Simulation summary

r2SCAN+rVV10 run on Sn(NMe2)4 adsorbed on bare Mo(110), coverage 0.89 per nm², intact (remark: at best metastable, as a reacted form is lower in r2SCAN+rVV10) finished: shortest Sn-Mo bond length between adsorbate and surface = 2.91 Å, shortest N-Mo bond length between adsorbate and surface = 2.22 Å, largest Δd(Sn-N) on adsorption = 0.273 Å, largest Δd(C-H) on adsorption = 0.040 Å, largest Δd(C-N) on adsorption = -0.010 Å